Simulation summary

Compound, Space group, Functional, Number of 3d electrons per nickel atom in filled states, Occupied Ni 3d band center relative to the Fermi level [eV], Number of 4d electrons per ruthenium atom in filled states, Occupied Ru 4d band center relative to the Fermi level [eV], Number of 4s electrons per gallium atom in filled states, Occupied Ga 4s band center relative to the Fermi level [eV]
Ni2RuGa3, P4/mmm, DFT (r2SCAN), 8.9, -2.22, 7.6, -2.42, 1.0, -7.86